## orthorhombic VPd5 (100) in Cmmm, No. 65, 7.7 Å film
PBEsol results
E_vac − EF: 5.00 eV

## trigonal Cu2Al (10-10) in P-3m1, No. 164, 3.6 Å film
r2SCAN+D3(BJ)-ATM results
E_vac − EF: 3.98 eV

## cubic YScIrZn (110) in F-43m, No. 216, 7.1 Å film
r2SCAN results
E_vac − EF: 3.53 eV

## tetragonal MoPt (101) in P4/mmm, No. 123, 9.0 Å film
r2SCAN results
E_vac − EF: 5.02 eV

## YNb2B6, thin (10-10)-oriented layer, about 14 Å thick ({11-20} on the underlying hexagonal axes)
r2SCAN results
E_vac − EF: 5.02 eV

## orthorhombic MnCo (100) in Pmma, No. 51, 9.7 Å film
v2-sregTM results
E_vac − EF: 5.37 eV

## rhombohedral NaCrSe2 (11-20) in R3m, No. 160, 3.7 Å film
PBEsol results
remark: doubtful
E_vac − EF: 4.07 eV

## tetragonal SrMgAu5 (100) in I-4m2, No. 119, 14.3 Å film
HSE06 results
E_vac − EF: 4.31 eV

## tetragonal Au5Cu (110) in P4/mmm, No. 123, 4.0 Å film
PBEsol results
E_vac − EF: 5.36 eV

## tetragonal TaRu5Si4 (110) in P4/mmm, No. 123, 6.2 Å film
vdW-DF-C09 results
E_vac − EF: 4.72 eV

## hexagonal ScPtNiGa (11-20) in P-6m2, No. 187, 4.1 Å film
HSE06 results
E_vac − EF: 4.30 eV

## hexagonal FeNiGe (11-20), 8.0 Å film
optB88-vdW results
remark: not the ground state
E_vac − EF: 4.71 eV